Computed values

According to transition-state theory on rev-vdW-DF2//r2SCAN+rVV10, bis(ethylcyclopentadienyl)ruthenium adsorbed on a full inhibitor layer of chlorotrimethylsilane (bound by SiMe3Cl → SiC3H8Cl* + ½ H2; 1.9 per nm²), less one molecule per cell, on clean Ru(0001) surface (10 Pa gas pressure, 1.57 nm² cell) (remark: not checked against measurements; the inhibitors move aside, over an unknown barrier; the reference layer relaxed to a lower form; with estimated vibrations) has a log10 θ_eq of the intact molecule at 250 °C, neglecting reactions of 0.0.
At the r2SCAN+rVV10 level, the etch step (*O)2Si(CH3)2 + HF(g) + H2O(g) → (*O)2SiF(CH3) + CH4(g) + H2O(g) (HF replacing CH3, with H2O as the proton's relay) on SiO2 (amorphous, Si-CH3 coverage 4.1 nm⁻²) (Si center, neighbors before reaction O (1.64 Å), O (1.65 Å), C (1.84 Å) and C (1.85 Å), scission of the 1.85 Å bond, 1.45 nm² cell) (remark: one patch of a glass that a learned potential made; one site of one small amorphous model) shows a ZPE correction to the activation energy from the adsorbed state of -0.05 eV, a ZPE correction to the transition-state energy relative to the separated reactants of 0.12 eV and a zero-point contribution to the pre-reaction co-adsorption energy of the two molecules of 0.17 eV.
At the rev-vdW-DF2 level, the reaction SiH2OH* → SiH2* + OH* on Mo(111) (remark: this method missed its lab check) shows a forward barrier E_a,fwd, referenced to the adsorbed reactant of 0.60 eV.
At the HSE level, a B interstitial in m-HfO2 (charge -2, spin 1/2, about C1 symmetry, nucleus: Hf with 7 O at 2.12 to 2.34 Å and 1 B at 2.26 Å, 2.26 Å from the atom with the most spin) (remark: hardly checked against measurements for such a metal; this charge is never the stable one; the orbital term is left out, and may be large; the isotropic part lacks core polarization) shows a ¹⁷⁷Hf principal hyperfine coupling constant (smallest in magnitude) of 8.17 MHz, a hafnium-177 hyperfine interaction tensor eigenvalue with the middle absolute value of 9.66 MHz and a ¹⁷⁷Hf HFC principal value A_ii (greatest in magnitude) of 16.8 MHz.
At the rev-vdW-DF2 level, Ru(EtCp)2 adsorbed on bare RuAl(110) (molecularly adsorbed at 1.00 per nm²) (remark: partly dissociated, with a bond stretched by over 18%; at best metastable, as a reacted form is lower in r2SCAN+rVV10) shows a d_min(C_ads-Ru_surf) of 2.15 Å.
At the HSE06 on r2SCAN geometries level, an O atom (bonded to 4 In; 3.10 Å from the defect) at interstitial H (charge -1; as H on metal; nearest metals Zn at 1.6 Å, In at 2.1 Å, In at 2.9 Å, In at 3.0 Å and In at 3.1 Å) in amorphous In-Ga-Zn oxide (In:Ga:Zn = 4:2:3) (remark: such values missed their lab check; a learned potential made the glass; usually not the lowest form at this charge) shows a ¹⁷O quadrupolar coupling constant C_Q of -3.36 MHz.
According to PBEsol + Landauer transport, the fcc Ir(111) / melt-quenched TiN (≈ 10 Å) / fcc Ir(111) trilayer (E_min of 3 small samples, layers bottom to top, close-packed rows parallel, leads mutually aligned) (remark: the same calculation in r2SCAN missed its lab check on sharp joins of pure metals; a learned potential made the glass; the film is partly ordered) has an ASR (area-specific resistance) of 4.50 fΩ m², a mean electron reflection probability of 89.7 % and a Landauer conductance per unit cross-sectional area of 0.1993 ×10¹⁵ S/m².
At the HSE06-D3(BJ)//r2SCAN+rVV10 level, the reaction Y* + WF6(g) → [1 W in Y's place, with 3 F adsorbed]* + YF3(g) at a top Y atom (originally bonded to 5 O) on bare bixbyite-type Y2O3(111) (cell area 1.94 nm²) (remark: not checked against measurements) shows a calculated reaction energy of the conversion reaction of -4.90 eV.
At the ωB97M-V//ωB97X-D3(BJ) level, the gas-phase dissociation MoCpBr⁻ → MoCp + Br⁻ (remark: not checked against measurements) shows a D(0 K) of 2.38 eV.
At the rev-vdW-DF2//r2SCAN+rVV10 level, the reaction HCl(g) → Cl(surface) + 1/2 H2(g) on Cl/W(110) with 3.5 Cl atoms nm⁻² adsorbed on the originally clean surface (cell area 0.85 nm²) (remark: r2SCAN+rVV10 missed its lab check) shows a mean energy change of the reaction on going from zero to this coverage of -1.97 eV.
At the r2SCAN+rVV10 level, an unsupported (01-12) slab of corundum-type α-Ga2O3 (space group R-3c) containing 8 cation layers (indexed with a = 5.0 Å, b = 5.0 Å, c = 13.4 Å, coverage of 1 H2O per 27 Å² on each surface) (remark: not checked against measurements) shows an interlayer relaxation between cation layers 1 and 2 relative to the bulk (numbered from the surface, averaged over both faces) of -0.2 %, an interlayer relaxation between cation layers 2 and 3 relative to the bulk (numbered from the surface, averaged over both faces) of 0.8 %, an interlayer relaxation between cation layers 3 and 4 relative to the bulk (numbered from the surface, averaged over both faces) of -0.5 % and an interlayer relaxation between cation layers 4 and 5 relative to the bulk (numbered from the surface, averaged over both faces) of -0.1 %.
At the r²SCAN level, a F-on-O substitution in sinoite (Si2N2O) (C1 geometry, q = -1) shows a bond length r(F–Si) in the defect centre of 1.764 Å and a total magnetic moment (spin contribution) of 0 μ_B.
According to ωB97M-V//ωB97X-D3(BJ), gaseous ZrCl(OH) (name: chloro(hydroxo)zirconium) has a Zr 5s weight in the excess-electron MO of the relaxed anion of 68 %, a Zr 4d weight in the excess-electron MO of the relaxed anion of 27 %, a portion of the geometry-optimised anion's extra-electron orbital falling outside the shells occupied in the free atoms of 5 % and an RMS radius of the excess-electron orbital in the relaxed anion of 2.4 Å.
At the r2SCAN+rVV10//rev-vdW-DF2 level, splitting of CNC(CH2)NC* into co-products CH2CNC* and CN* on the (111) face of rhodium (remark: not checked against measurements; the slab's lower magnetic state isn't used) shows a ΔE of reaction with adsorbates at infinite separation of 0.21 eV.
According to r2SCAN with HSE06 band edges, a Li-on-Si substitution in beta-Si3N4 in No. 176 has a lowest thermodynamically stable charge state of -3 e.
At the rev-vdW-DF2 on r2SCAN+rVV10 geometries level, the reaction Si-H + H2 → Si-H + H2 of one molecule with one Si-H bond in a-Si:H with 10 at.% H (H12Si108 model) (reaction at the bond whose TS lies lowest of those examined) (remark: barely checked against measurements; a learned potential made the glass; probably about 0.2 eV too low, to judge by coupled cluster on molecules; a higher saddle may lie on the way) shows an activation barrier ΔE‡ referenced to the molecule's most stable precursor state at the bond of 1.94 eV.